Simulation summary

* half-Heusler ScNiBi: PW91 theoretical band gap 0.19 eV
* LaAgO3 in R-3c, started as R3c: r2SCAN theoretical band gap 0.00 eV